First-principles data

delta-Al3Ni2 (#164) was studied in LDA, where its N(E) within ~0.2 eV of EF equals 0.259 states/eV per atom.
Within vdW-DF3-opt1, Mg5Li (#189) (lattice fixed to that of Mg5Zn) is found to have a N(E) within ~0.2 eV of EF of 0.326 states/eV per atom.
ZrAgCd2 (P4/mmm) was studied in GGA-PBEsol, where its N(E) within ~0.2 eV of EF equals 0.973 states/eV per atom, its average Fermi velocity equals 3.706 10⁵ m/s, its polycrystalline shear modulus in the Voigt-Reuss-Hill approximation equals 31.23 GPa, its modulus of elasticity (Hill average) equals 84.67 GPa, its single-crystal elastic constant C11 equals 113.3 GPa and its single-crystal elastic constant C12 equals 92.96 GPa.
Within OFR2, ordered TiWGe0.5Si0.5 (#99) is found to have a N(E) within ~0.2 eV of EF of 0.674 states/eV per atom.
Within LDA, WP2 (#12) (under biaxial strain of -3% in the (100) plane) is found to have a N(E) within ~0.2 eV of EF of 0.310 states/eV per atom.
Within r²SCAN, Ca2N2F (C2/c) is found to have a N(E) within ~0.2 eV of EF of 0.263 states/eV per atom.
Within TM, ScPdAu4 (#12) is found to have a N(E) within ~0.2 eV of EF of 0.433 states/eV per atom.
Hf2PdAl3 (R-3m) (on the lattice of Hf2NiAl3) was studied in LDA (VWN), where its N(E) within ~0.2 eV of EF equals 0.898 states/eV per atom.
Within r²SCAN, YVOSe2 (#12) is found to have a N(E) within ~0.2 eV of EF of 0.096 states/eV per atom, a spin polarization P close to the Fermi level of 80.30 % and a highest spin moment of any atom of 1.943 Bohr magnetons.
Ca2RhZn3 (#166) was studied in r²SCAN, where its N(E) within ~0.2 eV of EF equals 0.592 states/eV per atom, its directionally averaged bare plasma frequency equals 4.459 eV, its free-carrier plasma energy in the ab plane equals 4.854 eV, its Drude plasma energy ħω_p along the c axis equals 3.538 eV, its directionally averaged resistivity–mean free path product equals 13.45 10⁻¹⁶ Ω m² and its ρλ figure of merit for basal-plane transport equals 11.65 10⁻¹⁶ Ω m².
Within HSE12s, MgScIrCu (#216) is found to have a N(E) within ~0.2 eV of EF of 0.419 states/eV per atom and an average Fermi velocity of 6.000 10⁵ m/s.
SrAg5 (#216) (under 0.5 GPa) was studied in GGA-PBEsol (remark: doubtful), where its N(E) within ~0.2 eV of EF equals 0.504 states/eV per atom.
Within HISS, AgAu5In2 (#139) (remark: doubtful: it relaxed to a cell whose proportions differ from the given one's by over 8%) is found to have a N(E) within ~0.2 eV of EF of 0.256 states/eV per atom.
Nb2VMoC4 (R3m) was studied in LDA, where its N(E) within ~0.2 eV of EF equals 0.453 states/eV per atom.
NbNi3 (Pm-3n) was studied in GGA-PBEsol, where its N(E) within ~0.2 eV of EF equals 0.932 states/eV per atom.
Ta2Nb3C2N3 (#187) was studied in vdW-DF-cx, where its N(E) within ~0.2 eV of EF equals 0.433 states/eV per atom.
ordered YP0.5Sb0.5 (#123) was studied in HSE06, where its N(E) within ~0.2 eV of EF equals 0.062 states/eV per atom.
YRhPtZn (#216) was studied in OFR2, where its N(E) within ~0.2 eV of EF equals 0.513 states/eV per atom and its average Fermi velocity equals 4.323 10⁵ m/s.
Within SOGGA11, MgZn2WAs4 (#121) is found to have a N(E) within ~0.2 eV of EF of 0.077 states/eV per atom.
Pd6GeSi2 (#189) was studied in r²SCAN, where its N(E) within ~0.2 eV of EF equals 0.191 states/eV per atom.
Within TM, Au3InSnBi (#146) ([11-20], [1-100] shear strain component = +1.8%) is found to have a N(E) within ~0.2 eV of EF of 0.425 states/eV per atom.
V6N (#162) was studied in PBEsol+SOC, where its N(E) within ~0.2 eV of EF equals 1.377 states/eV per atom.
α-WC was studied in LDA (VWN), where its N(E) within ~0.2 eV of EF equals 0.152 states/eV per atom and its average Fermi velocity equals 5.350 10⁵ m/s.
BaNa2La (#123) (lattice fixed to that of BaCa2La) was studied in r²SCAN, where its N(E) within ~0.2 eV of EF equals 1.784 states/eV per atom, its average Fermi velocity equals 2.221 10⁵ m/s, its directionally averaged bare plasma frequency equals 2.842 eV, its free-carrier plasma energy in the ab plane equals 3.148 eV, its Drude plasma energy ħω_p along the c axis equals 2.100 eV and its directionally averaged resistivity–mean free path product equals 17.42 10⁻¹⁶ Ω m².